Computed values

When monoclinic RhAu₃Cu₄ (100) (space group C2/m, #12) (8.0 Å slab) is calculated with HSE06 (remark: doubtful: it includes the strain energy of another functional's geometry), the surface energy is 1.37 J/m2. When tetragonal V₃Mn₂Fe (101) (space group P4/mmm, #123) (10.8 Å slab) is calculated with PET-OMat-S (machine-learned potential), the surface energy is 3.09 J/m2. When monoclinic MgY₂HfO₆ (010) (space group P2₁/c, #14) (8.5 Å slab) is calculated with HSE06, the surface energy is 1.44 J/m2. We ran PET-OMAD-S (machine-learned potential) on orthorhombic Te (010) (space group P2₁2₁2₁, #19) (4.2 Å slab) and found that its surface energy is 0.10 J/m2.